formula & system & functional & average Ga–O(carboxyl) bond length [angstrom] & average distance from gallium to the coordinated amino nitrogen [angstrom] & mean gallium–oxygen distance for inner-sphere water ligands [angstrom] & number of solute–H···OH₂ hydrogen bonds to the outer waters & number of HOH···solute hydrogen bonds from the outer waters \\
\hline
Ga(C$_{3}$H$_{6}$NO$_{2}$)(H$_{2}$O)$_{4}$²⁺ (aq) & octahedral, singlet, ligand bound by 1 amine N and 1 carboxyl O; ligand, in any protonation state: L-alaninate & B3LYP-D4/C-PCM with 12 explicit outer waters & 1.981 & 2.063 & 2.006 & 8 & 2 \\